grain-boundary diffusion of Hf along the (101̄2)[12̄10] symmetric tilt boundary of hcp Ru by PBEsol (remark: the same calculation in r2SCAN missed its lab check) => segregation energy from its most stable site in bulk Ru (negative if bound) -0.93 eV
O diffusion along the coincidence interface of Ru(0001) with two sheets of graphene, supercell with 13:16 surface unit cells, rotation angle 13.9°, in-plane strains in graphene of -1% and -1% by RPBE+D4 (remark: the same calculation in r2SCAN missed its lab check; an idealized interface; its electronic state is unsure; its dispersion energy is unsure) => segregation energy from its most stable site in bulk Ru (negative if bound) -3.14 eV